Computed values

* Sb substitution for Si at the (110) TB in MnP-type NiSi, one solute per 0.68 nm² of boundary area: RPBE (remark: not checked against measurements) minimum segregation energy over all sites, relative to a substitutional site in bulk NiSi (negative if bound) -0.19 eV
* initially bare TiN(100), then modified (N replaced by 2 O: 2.8 per nm²), recoil ejection of TiO from the surface, kick along the outward normal to the group TiO as a whole, which has 3 Ti-N and 2 Ti-O bonds to the surface and whose Ti lies 1.64 Å below the highest atom, 0.71 nm² cell at 0 K, one trajectory after a recoil of 6.981 eV: r2SCAN molecular dynamics TiO restoring force (t = 13.03 fs) 3.29 eV/Å, TiO restoring force (t = 24.05 fs) 3.57 eV/Å, TiO restoring force (t = 40.03 fs) 2.93 eV/Å, TiO restoring force (t = 59.68 fs) 1.63 eV/Å, TiO restoring force (t = 84.94 fs) 0.80 eV/Å, TiO restoring force (t = 115.82 fs) 0.45 eV/Å
* underdense amorphous InGaZnO4 of density 5.24 g/cm³, Ga atom (bonded to 4 O; 2.54 Å from the defect) at interstitial H (charge -1; as a hydroxyl; nearest metals Ga at 2.5 Å, In at 2.8 Å, Zn at 3.1 Å, Ga at 3.2 Å and Zn at 5.4 Å): DFT (r2SCAN) (remark: such values missed their lab check; a learned potential made the glass; it may ionize in a larger cell; metals trap two of the electrons, and in HSE06 such forms are almost never as stable as charge +1; includes a lasting rearrangement of the glass) ⁷¹Ga C_Q 17.2 MHz, EFG asymmetry parameter η 0.56
* dried a-SiO2 with strained, exposed Si atoms and 1.4 free OH groups per nm², C atom (in C4H10O3P; bonded to 3 H and C) of reacted BuPO3H2 (split into C4H10O3P (on Si) and H (on O)), surface coverage 0.69 nm⁻²: r2SCAN+rVV10 (remark: one small patch, and a learned potential made the glass; the surface is metastable, as it has a lower form; other products may be lower) C–H bond length 1.09 angstrom, internuclear distance of the carbon-carbon bond 1.52 angstrom, Δz above the uppermost heavy atom of the adsorbate-free surface 2.8 angstrom